Simulation summary

According to HSE06 hybrid DFT, Hf3Ti2In in Cmmm (at a pressure of 6 GPa) (remark: without LO-TO splitting) has a highest Γ-point phonon frequency of 265 cm⁻¹.
At the DFT (PBEsol) level, Si3Sb4 in P63/m (remark: without LO-TO splitting) shows a highest Γ-point phonon frequency of 336 cm⁻¹.
At the PET-MAD-S 1.6 (machine-learned potential) level, Ti2NbCu6 in P6/mmm (remark: without LO-TO splitting) shows a highest Γ-point phonon frequency of 270 cm⁻¹.
According to SG4, Cd2SeTe in P3m1 (remark: without LO-TO splitting) has a highest Γ-point phonon frequency of 188 cm⁻¹.
According to GFN1-xTB (tight binding), TiPt2S2Se4 in P3m1 (at a pressure of 4 GPa) (remark: without LO-TO splitting) has a highest Γ-point phonon frequency of 286 cm⁻¹.
According to r2SCAN meta-GGA, Cs3Au3P2 in R-3m (+1.5% uniaxial deformation along [11-20]) (remark: without LO-TO splitting) has a highest Γ-point phonon frequency of 307 cm⁻¹.
At the HSE12s level, Pd3Hg in I4/mmm (remark: without LO-TO splitting) shows a highest Γ-point phonon frequency of 187 cm⁻¹.
At the N12 level, AuPdSn in F-43m (remark: without LO-TO splitting) shows a highest Γ-point phonon frequency of 158 cm⁻¹.
According to DFT (PBEsol), SnGe3Te8 in P-4 (remark: without LO-TO splitting) has a highest Γ-point phonon frequency of 241 cm⁻¹.
At the HSE06 hybrid DFT level, Mg3Pd2Cu in P4/mmm (remark: without LO-TO splitting) shows a highest Γ-point phonon frequency of 283 cm⁻¹.
At the DFT (PBEsol) level, Lu3S2 in R-3m (remark: without LO-TO splitting) shows a highest Γ-point phonon frequency of 300 cm⁻¹.
According to PET-OMAD-S (machine-learned potential), TiMoN in P4/nmm (remark: without LO-TO splitting) has a highest Γ-point phonon frequency of 645 cm⁻¹.
According to EAM (force field), NiAl4 in R-3m (remark: without LO-TO splitting) has a highest Γ-point phonon frequency of 287 cm⁻¹.
At the DFT (PBEsol) level, BaBeSbH in P3m1 (remark: without LO-TO splitting) shows a highest Γ-point phonon frequency of 1473 cm⁻¹.
At the DFT (PBEsol) level, MgHg2Te3 in Cmc21 (remark: without LO-TO splitting) shows a highest Γ-point phonon frequency of 245 cm⁻¹.
At the DFT (PBEsol) level, SnSb in R3m (constrained to the BiSb lattice) (remark: without LO-TO splitting) shows a highest Γ-point phonon frequency of 70 cm⁻¹.